Calculated properties

Crystal & Space group & Case & Theory & Remark & Electron band mass [m_0] \\
\hline
Na2PtH4 & I4/mmm & -1.5% biaxial strain in the (100) plane & PBE & - & 0.52 \\
Sn3GeO8 & Immm & +1.5% biaxial strain in the (100) plane, other dimensions held & r²SCAN & - & 0.21 \\
InGaAl2O6 & R3 & +1.5% biaxial strain in the (0001) plane & LDA & - & 0.29 \\
GeSi7 & Amm2 & -1% biaxial strain in the (100) plane & PBEsol & doubtful: the gap is so narrow that the bands may be inverted & 0.26 \\
Sn2Ge2Se5S3 & - & 2D slab, -2.4% biaxial strain in its plane & PBEsol & doubtful: the gap is so narrow that the bands may be inverted & 0.37 \\
Sc3In2N5 & I4/mmm & - & r²SCAN & - & 0.34 \\
Ti3SiO8 & C2/m & on the lattice of Ge3SiO8 & PBEsol & - & 0.84 \\
Ti2Si3C5 & P3m1 & at 4 GPa & PBE & - & 0.69 \\
Ga3InP4 & R3m & - & LDA & - & 0.11 \\
sanmartinite (zinc tungstate) & - & -2% biaxial strain in the (100) plane & PBE & - & 1.30 \\
silver carbonate & P6_3/mmc & on the lattice of Na2CO3 & PBE & - & 0.45 \\
LuAl3N4 & P3m1 & - & PBEsol & - & 0.31 \\